Calculated properties

Crystal	Space group	Case	Theory	Remark	Result
Rb<sub>2</sub>KCo<sub>2</sub>F<sub>7</sub>	Imm2	-	HSE06	-	maximum absolute local magnetic moment on Co (atomic-sphere integration) 2.64 μ_B
C<sub>8</sub>H<sub>5</sub>CoKO<sub>5</sub>	C2/c	-	r2SCAN+rVV10	-	m<sub>e</sub>* (9° from [100]) 10 mₑ; electron m* at 9° relative to the a–b plane normal 15 mₑ; m<sub>e</sub>* along b 25 mₑ
Sr<sub>4</sub>Nb<sub>3</sub>MoO<sub>12</sub>	Im-3m	-	r2SCAN+U	metallic, and in good metals electrons carry most of the heat	B/G ratio 2.09; longitudinal elastic wave velocity (v<sub>l</sub>) 7.13 km/s; transverse speed of sound 3.85 km/s; mean sound velocity v<sub>m</sub> 4.30 km/s; T<sub>D</sub> 541 K; κ<sub>L</sub>,min 1.5 W/mK
Zr<sub>2</sub>RhIrGe<sub>2</sub>	Pmc2<sub>1</sub>	-	r²SCAN	-	NN Rh–Ge separation 2.49 Å; NN Ir–Ge separation 2.50 Å; NN Zr–Ge separation 2.83 Å
Ti<sub>4</sub>Ru<sub>3</sub>Zn	Pmmm	-	r²SCAN	-	per-atom electron population of the occupied Ti(3d) states 2.9; mean energy of the filled titanium 3d states measured from the Fermi level -2.37 eV; per-atom electron population of the occupied Ru(4d) states 7.4; mean energy of the filled ruthenium 4d states measured from the Fermi level -2.98 eV; per-atom electron population of the occupied Zn(3d) states 9.9; mean energy of the filled zinc 3d states measured from the Fermi level -7.46 eV
Ba<sub>2</sub>MgBiSb	Cmc2<sub>1</sub>	-	GW (G₀W₀@r2SCAN)	-	computed energy gap 1.49 eV
Na<sub>7</sub>Ga<sub>2</sub>P<sub>5</sub>	P2<sub>1</sub>/m	-	r2SCAN+SOC	-	hole-band spin splitting 0.00 meV; valence-band linear Rashba/Dresselhaus spin-splitting coefficient 0.00 eV Å; conduction-band spin splitting 0.00 meV; CB spin-splitting coefficient α 0.00 eV Å
TiNbMoMn	F-43m	-	r²SCAN	-	cell volume per atom 15.7 Å3/atom
InSn4S5	I4/m	-	r²SCAN	-	g(E<sub>F</sub>) 0.17 per eV per atom
RbBiMnTe3	P21/m	-	r2SCAN+rVV10	-	mean Bader basin volume V<sub>Bader</sub> of Rb 29.5 Å^3; mean Bader basin volume V<sub>Bader</sub> of Bi 26.5 Å^3; mean Bader basin volume V<sub>Bader</sub> of Mn 16.1 Å^3; mean Bader basin volume V<sub>Bader</sub> of Te 47.3 Å^3
Rb2UF6	Immm	-	r2SCAN+U shifted to the HSE06 gap	-	energy at which direct absorption first reaches 1 per micrometre 4.71 eV; computed energy difference ΔE (absorption onset minus band gap) 1.19 eV; energy at which direct absorption first reaches 10 per micrometre 7.11 eV; α at 589 nm (direct transitions only) 0.00 per μm; maximum theoretical PV efficiency for a 0.5-micrometer-thick absorber (direct absorption only) 0.0 %
LiAm<sub>2</sub>RuO<sub>6</sub>	P2<sub>1</sub>/c	99Ru Mössbauer spectrum	r²SCAN	-	isomeric shift of ruthenium referred to Ru metal -0.06 mm/s; Ru Mössbauer quadrupole coupling constant e²qQ -0.16 mm/s; principal component of the electric field gradient at the ruthenium site -2.01 ×10²¹ V/m²; asymmetry parameter η of the Ru EFG tensor 0.96